DFT results

compound	system	functional	remark	result
SiH$_3$Cl* → SiH$_3$* + Cl* on NiSi(111) (Ni/Si-terminated) with 1.9 nm⁻² of preadsorbed N,N'-dimethylacetamidinate	1.54 nm² cell, Me-amd: N,N'-dimethylacetamidinate	r2SCAN+rVV10//rev-vdW-DF2	not checked against measurements; an adsorbed state may be short-lived; the layer rearranges into a higher form than its reference, and a lower one may exist; the search may have missed a lower arrangement of the layer	surface reaction energy ΔE, each adsorbate in its own cell -0.84 eV
clean Si(001)-2×1, strained by +3.0% in its plane	reaction Bi (second layer) + Si (top layer) → Bi (top layer) + Si (second layer) (direct exchange between the top two layers; the two bonded atoms swap places directly, with no adatom or vacancy to help), 2.51 nm² cell	RPBE//r2SCAN+rVV10	not checked against measurements; a bare dimer is flat rather than buckled in some state; its electronic state is in doubt; on this stretched face a flat dimer may be lower	reaction energy -1.14 eV
on Ir(100), the step Ir(cyclo-CCHCHCHCH)(CO)$_2$(a) → Ir(CO)$_2$(a) + cyclo-CCHCHCHCH(a)	-	RPBE//rev-vdW-DF2	this method puts whole depositions too far uphill; an adsorbate's ring lies on the surface, and has nearly left its metal	surface reaction energy ΔE, each adsorbate in its own cell 0.31 eV
reaction Ni(CH$_2$CHCH$_2$)* → Ni* + CH$_2$CHCH$_2$* on Al-terminated Ni$_2$Al$_3$(10-11)	-	r2SCAN+rVV10//rev-vdW-DF2	this method puts whole depositions too far uphill	surface reaction energy ΔE, each adsorbate in its own cell 0.36 eV
elementary step CH$_3$CH$_2$I* → C$_2$H$_5$* + I* on Mo(110) precovered with 2.3 cyclopentadienyl groups per nm²	in-plane cell area 1.75 nm²	rev-vdW-DF2	not checked against measurements	surface reaction energy ΔE, each adsorbate in its own cell -2.14 eV
CH$_3$CO* → CH$_3$C* + O* on Al/Cu-terminated η2-CuAl(001) (axes b < c < a)	-	rev-vdW-DF2	not checked against measurements	surface reaction energy ΔE, each adsorbate in its own cell -0.41 eV
amorphous Al$_3$O$_3$N network	reaction Al-N + NH3 → Al-NH2 + H-N of one molecule with one Al-N bond, at a representative 1.91 Å Al–N bond, with the attacked Al coordinated by 1 O and 3 N, and the leaving N by 4 Al at 87°, 113° and 114° to that bond	PBE0-D3(BJ) on r2SCAN+rVV10 geometries	the same calculation in r2SCAN+rVV10 missed its lab check on reaction energies; a learned potential made the glass; other bonds change too; the search is unsure in glasses with a metal; the attacked bond doesn't fully break	ΔE$_r$ with respect to the isolated gas molecule and the empty glass host (exothermic if < 0) 1.71 eV
elementary step Al(CH3CH(CH2)CH3)3* + RuCl2(CO)3* → Al(CH3CH(CH2)CH3)3Cl* + RuCl(CO)3* on RuAl(110) with mixed Al/Ru termination	-	rev-vdW-DF2	this method puts whole depositions too far uphill	surface reaction energy ΔE, each adsorbate in its own cell 0.15 eV
the reaction H2O* + I* → HI* + OH* on Al/Cu-terminated θ-CuAl2(101)	-	optB88-vdW//rev-vdW-DF2	not checked against measurements	surface reaction energy ΔE, each adsorbate in its own cell 0.71 eV
Si(001)-(2×1) reconstructed surface with no other adsorbates	reaction I* + H* → HI(g) (recombinative desorption) at neighbouring atoms of two dimers in one row (Si-I and Ge-H), in-plane supercell area of 2.36 nm²	RPBE//r2SCAN+rVV10	not checked against measurements; a state with two lone dangling bonds may have a lower, spin-polarized form	energy of reaction including desorption of the gaseous product 1.54 eV
reaction Al(CH3CH(CH2)CH3)3Cl* + ZrCpCl2* → Al(CH3CH(CH2)CH3)2Cl* + Zr(CH3CH(CH2)CH3)CpCl2* on Al-terminated D023-ZrAl3(110)	-	optB88-vdW//rev-vdW-DF2	this method puts whole depositions too far uphill	surface reaction energy ΔE, each adsorbate in its own cell 0.42 eV
the reaction COOH* → CO2* + H* on Rh(211) precovered with 5.6 CO per nm²	1.07 nm² cell	rev-vdW-DF2	not checked against measurements	surface reaction energy ΔE, each adsorbate in its own cell 0.09 eV
CH$_3$NC(CH$_3$)O* + O* → CH$_3$C(O)NCH$_2$* + OH* on Ni(111)	-	r2SCAN+rVV10//rev-vdW-DF2	not checked against measurements	surface reaction energy ΔE, each adsorbate in its own cell -0.03 eV
the reaction MoH2(Cp)* → MoH2* + (Cp)* on Si-terminated Mo5Si3(110)	-	rev-vdW-DF2	this method puts whole depositions too far uphill	surface reaction energy ΔE, each adsorbate in its own cell 2.18 eV
reaction Cu(P(CH3)3)(Cp)* + O* → Cu(P(CH3)3)* + cyclo[CH(O)CHCHCHCH]* on Cu(111)	-	RPBE//rev-vdW-DF2	this method puts whole depositions too far uphill	surface reaction energy ΔE, each adsorbate in its own cell 0.25 eV
H-containing amorphous SiOCN (11 at.% H, simulated as Si$_{40}$O$_{40}$N$_{18}$C$_{10}$H$_{14}$)	reaction Si-N + HBr → Si-Br + H-N of one molecule with one Si-N bond, one typical site, d(Si–N) = 1.78 Å, ∠Si–N–Si = 109° and 126° to this bond, attacked Si coordination 1 O + 2 N + 1 C, leaving N coordination 3 Si	rev-vdW-DF2 on r2SCAN+rVV10 geometries	the same calculation in r2SCAN+rVV10 missed its lab check on reaction energies; the glass is a bond-switching model; the attacked bond doesn't fully break	ΔE$_r$ with respect to the isolated gas molecule and the empty glass host (exothermic if < 0) 0.71 eV
BSG (Si$_{30}$B$_8$O$_{72}$, B:Si = 4:15)	reaction B-O + HCl → B-Cl + H-O of one molecule with one B-O bond, for cleavage of an individual 1.37 Å B–O bond chosen for a low-lying transition state, target B bearing 3 O, departing O shared by 1 B and 1 Si, bridging angle 130°	PBE0-D3(BJ) on r2SCAN+rVV10 geometries	the same calculation in r2SCAN+rVV10 missed its lab check on reaction energies; the glass is a bond-switching model; the attacked bond doesn't fully break	ΔE$_r$ with respect to the isolated gas molecule and the empty glass host (exothermic if < 0) 0.10 eV
decomposition of chemisorbed or physisorbed Hf(NH$_2$)F to surface-bound Hf(NH$_2$) and F on Hf/N-terminated HfN(100)	-	r2SCAN+rVV10//rev-vdW-DF2	this method puts whole depositions too far uphill	surface reaction energy ΔE, each adsorbate in its own cell 0.90 eV
hydroxylated monoclinic-phase HfO$_2$(-111) at 2.3 terminal plus 2.3 bridging OH per nm²	reaction O-H* + GeCl4 → O-GeCl3* + HCl (first ligand exchange), in-plane supercell area of 1.31 nm²	r2SCAN+rVV10	not checked against measurements; other bonds change too	final-state energy with the by-product desorbed, referenced to the isolated reactants -0.36 eV; energy change on going from infinitely separated reactants to surface-bound products, before any desorb -1.03 eV; ΔE$_{des}$ (gaseous product) 0.67 eV
the reaction HCOOH* → HCOO* + H* on Ru(0001) precovered with 5.9 O per nm²	1.02 nm² cell	rev-vdW-DF2	not checked against measurements	surface reaction energy ΔE, each adsorbate in its own cell -0.45 eV
cyclo[C(CHCH$_3$)CHCHCHCH](ads) → cyclo[C(CHCH$_2$)CHCHCHCH](ads) + H(ads) over Al-terminated NiAl (100)	-	optB88-vdW//rev-vdW-DF2	not checked against measurements	surface reaction energy ΔE, each adsorbate in its own cell -0.42 eV
otherwise clean Ge(001)-2×1, strained by −1.5% in its plane	reaction BH2* → BH* + H* (decomposition of an adsorbed fragment; the group's H moves to a surface Ge atom that is three or more bonds from its site, and its B atom bonds to a surface Ge atom that is two bonds from its site) at the two atoms of one dimer (Ge-BH2 and Ge-H), 2.48 nm² cell	rev-vdW-DF2//r2SCAN+rVV10	not checked against measurements; a state with two lone dangling bonds may have a lower, spin-polarized form; the surface rearranged as it relaxed	reaction energy 0.77 eV
the reaction Mo(NH2)(PF3)4* → Mo(NH2)(PF3)3* + PF3* on Mo/N-terminated β-Mo2N(001)	-	rev-vdW-DF2	this method puts whole depositions too far uphill	surface reaction energy ΔE, each adsorbate in its own cell -0.80 eV
reaction Zr(CH3O)(MeCp)* → Zr(MeCp)* + CH3O* on Si-terminated ZrSi2(021) (axes c < a < b)	-	rev-vdW-DF2	this method puts whole depositions too far uphill	surface reaction energy ΔE, each adsorbate in its own cell -0.30 eV